First-principles data

monoclinic InGaZnO$_{4}$ (P2/m, #10), pair made of a Sn-on-In substitution and a native O interstitial, ordered-cation cell, In site, coordination number 6 (O), d$_{avg}$ = 2.19 Å, M = 1 μB (q = 0), M = 0 μB (q = -1) | HSE06 (remark: one charge is never the lowest (negative U); it has rearranged away from the named sites; the pair isn't bound at some charges; the carrier changes its orbital on the way; one vibration describes it poorly; such barriers missed their lab check, and real ones can be far lower) | classical capture barrier from the configuration-coordinate curves (electron capture at charge 0): 0.34 eV | Marcus capture barrier (electron capture at charge 0): 0.08 eV
adsorbate-free Pt(111), C atom (in C9H15Pt; bonded to H, 2 C and Pt; one of 2 alike) of the adsorbed product of the step Pt(MeCp)Me3 → C9H15Pt* + H* (Pt(MeCp)Me3 dissociates at a C-H bond of the ring's methyl), surface coverage 0.94 nm⁻² | RPBE ΔSCF on r2SCAN+rVV10 geometries (remark: not checked against measurements; the program warned about the relaxation's electronic state; the product may have lower forms) | core-level C 1s binding-energy shift (relative to C bonded to H, 2 C and Pt in gaseous Pt(MeCp)Me3, which has several such atoms, after adding the adsorbate-free surface's work function): 0.00 eV